Simulation summary

## carbon substituting for silicon at the (211) twin boundary in C11b WSi2, one solute atom per 0.85 nm²
r²SCAN results
remark: not checked against measurements
solute binding energy at the most stable site relative to a substitutional site in bulk WSi2, negative if bound: -1.85 eV